Calculated properties

HISS+SOC predicts that C₄H₂₀B₄Br₂N₂O₆ (space group P1̄, No. 2) (at 3 GPa) (remark: doubtful) has a hole effective mass (harmonic mean over directions) of 3.743 m₀.
DFT (PBEsol) predicts that LaInAl2O6 (space group R32) (remark: doubtful) has a hole effective mass (harmonic mean over directions) of 1.711 m₀.
TPSS predicts that Mg2ZrPbO6 (space group R3) (remark: doubtful) has a hole effective mass (harmonic mean over directions) of 2.134 m₀.
DFT (PBEsol) predicts that K₂Sn₄SeS₇ (space group P1, No. 1) (under biaxial strain of +2% in the (010) plane) (remark: doubtful) has a hole effective mass (harmonic mean over directions) of 2.446 m₀.
DFT (PBEsol) gives MgSi₂O₅ (space group Cmcm, No. 63) a hole effective mass (harmonic mean over directions) of 2.578 m₀.
r²SCAN+D3(BJ)-ATM predicts that C₁₃H₁₀N₄O₅ (space group C2, No. 5) (under biaxial strain of -1.5% in the (010) plane) (remark: doubtful) has a hole effective mass (harmonic mean over directions) of 3.269 m₀.
DFT (PBEsol) predicts that CoIn2TiO6 (space group R3) (+0.75% biaxial strain in the (0001) plane) (remark: doubtful: the gap is so narrow that the bands may be inverted) has a hole effective mass (harmonic mean over directions) of 4.483 m₀.
DFT (PBEsol) gives the silver bismuth fluoride AgBiF₄ (space group Pmn2₁, No. 31) (remark: doubtful) a hole effective mass (harmonic mean over directions) of 5.351 m₀.